Fluorine in an interstitial position in diamond cubic elemental silicon (charge state -1) was studied in HSE06, where its d(F–Si) for the 4 closest Si atoms equals 2.33 Å, its force constant k of the F–Si stretch (4 nearest Si atoms) equals -0.9 eV/Å², its fluorine–silicon separation for the 5th to 10th closest neighbouring silicon atoms equals 2.75 Å and its F–Si stretching force constant for the 5th to 10th nearest Si atoms equals 1.1 eV/Å². Within r2SCAN, 3C-SiC:As (F-43m, [As] = 3.0×10²¹ cm⁻³, 6.25% of Si sites) (neutral dopants in a periodic supercell, undoped r2SCAN lattice parameters, without SOC) (remark: not checked against measurements) is found to have a height of the Fermi level above the conduction band bottom of 0.925 eV. Within LAK ΔSCF on r2SCAN geometries, a hydroxyl's O at interstitial H (charge -1; with two electrons trapped on metals) in amorphous In-Zn oxide (In:Zn = 2:1) (remark: a learned potential made the glass; without the cell's charged background, about 0.2 eV higher per unit of positive charge; most sites may ionize in a larger cell; some sites aren't minima in HSE06; most sites include a lasting rearrangement of the glass; most sites are probably less stable than at charge +1) is found to have a mean O 1s core-level binding-energy shift over 8 sites (relative to the O mean in the defect-free film) of 1.11 eV, an O 1s binding energy minus its mean over O atoms in the defect-free film, lowest of 8 sites of 0.65 eV and a shift in O 1s core-electron binding energy (ΔCEBE) from the O average of the film without defects, maximum of 8 sites of 1.50 eV. An In atom (with a share of the trapped electrons; neighbours O at 2.11, 2.12, 2.15 and 2.42 Å; nearest metal Zn at 2.73 Å; 1.71 Å from the defect) at an O vacancy (charge 0; the missing O was bonded to 2 In and 2 Zn; nearest metals In at 1.7 Å, Zn at 1.9 Å, In at 2.1 Å, Zn at 2.1 Å and Ga at 3.4 Å) in a-InGaZnO4 (low density, 5.24 g/cc) was studied in r2SCAN (remark: a learned potential made the glass), where its additional s electron count in the atom's sphere compared with its defect-free value equals 0.12.